DFT results

Crystal; Case; Functional; Remark; Result
F outdiffusion at Mo(321) (stepped surface); the most weakly bound atom of an adsorbed layer of 10.8 F atoms/nm² (6 per cell), with the others left on the surface, from its most stable site 2.15 to 4.3 Å deep to that up to 2.15 Å deep; r2SCAN+rVV10 on rescaled rev-vdW-DF2 geometries; not checked against measurements; overall energy barrier without zero-point correction 0.37 eV
fluorinated m-HfO2(-111), F areal density 18.3 × 10¹⁴ cm⁻²; ligand transfer F* + B(OCH3)3 → OCH3* + BF(OCH3)2, which hands OCH3 to a top Hf atom (originally bonded to 5 F and 3 O), 1.31 nm² cell; RPBE//r2SCAN+rVV10; "r2SCAN+rVV10 missed its lab check on barriers; a higher saddle may lie on the way; other bonds change too; the barrier may be largely the molecule's release from another site; the product has a lower form; the starting site has a lower form; the surface is metastable, as it has a lower form"; overall barrier including desorption (largest rise from any state to a later one) 1.44 eV
(100) LiF; ligand transfer F* + SiHCl(CH3)2 → H* + SiFCl(CH3)2, which hands H to a top Li atom (originally bonded to 5 F), 1.18 nm² cell; ωB97M-V//r2SCAN+rVV10; "r2SCAN+rVV10 missed its lab check on barriers; a lower path may exist; a surface atom is also pulled from its site; the product has a lower form; the saddle may be that of another motion"; overall barrier including desorption (largest rise from any state to a later one) 3.45 eV
(01-12) InF3; "ligand transfer F* + SiCl4 → Cl* + SiFCl3, which hands Cl to a top In atom (originally bonded to 6 F; already with 1 Cl in place of as many F), 1.17 nm² cell"; RPBE//r2SCAN+rVV10; "r2SCAN+rVV10 missed its lab check on barriers; a lower path may exist; other bonds change too; the product has a lower form"; overall barrier including desorption (largest rise from any state to a later one) 1.41 eV
outward diffusion of H at the Ru(10-10) surface; the most weakly bound atom of an adsorbed layer of 10.1 H atoms/nm² (7 per cell), with the others left on the surface, from its most stable site 2.15 to 4.3 Å deep to that up to 2.15 Å deep; BEEF-vdW on rescaled rev-vdW-DF2 geometries; "not checked against measurements; the saddle leads to a state with another adatom moved"; overall energy barrier without zero-point correction 0.72 eV
inward migration of atomic fluorine at the (111) surface of iridium; 1.7 F atoms/nm², from its most stable site on the surface to that 2.15 to 4.3 Å deep; BEEF-vdW on rescaled rev-vdW-DF2 geometries; "not checked against measurements; the saddle leads to a state with a displaced host atom"; overall energy barrier without zero-point correction 6.36 eV
4H-SiC(0001), with one H on each top Si atom; etch step (*C)3Si• + XeF2(g) → (*C)3SiF + XeF(g) (the dangling bond taking F from XeF2), 0.98 nm² cell; HSE06-D3(BJ)//r2SCAN+rVV10 with a ωB97M-V cluster correction; "r2SCAN+rVV10 missed its lab check on barriers; no saddle was found; on the hexagonally stacked one of this polytype's two terraces; semilocal DFT tends to lower or remove radicals' barriers"; overall energy barrier (largest increase from any state to a subsequent one, including desorption) 0.18 eV
(0001)-oriented α-Al2O3 with a hydroxylated surface, 15.3 bridge-bonded OH per nm²; reaction O-H* + SiMe3(OMe) → O-SiMe3* + MeOH (first ligand exchange), 1.37 nm² cell; ωB97M-V//r2SCAN+rVV10; "r2SCAN+rVV10 missed its lab check on barriers; the path ends above the lowest product, and the step's own rise may be far lower"; overall energy barrier including desorption (largest rise from any state to a later one) 2.25 eV